First-principles data

tetragonal ReCsO4 (I41/amd, tetragonal)
functional: PBE
remark: doubtful
hole effective mass (harmonic mean over directions): 4.247 m0

Ta2O5 (Pmmn, orthorhombic), uniaxial [001] strain of -1%
functional: PBE
hole effective mass (harmonic mean over directions): 2.198 m0
E_strain: 1.741 meV atom⁻¹
σ (uniaxial, tension positive): -4.481 GPa

AlInO3 (I4/mcm, tetragonal)
functional: r²SCAN
remark: doubtful
hole effective mass (harmonic mean over directions): 2.213 m0

GaScAl2O6 (R3), +1.6% biaxial strain in the (11-20) plane
functional: PBEsol
remark: doubtful
hole effective mass (harmonic mean over directions): 1.671 m0